First-principles data

Task: estimate the DFT-r2SCAN result for Pb4CrV3O13 (R3m).
Answer: largest spin moment on one atom 2.760 μB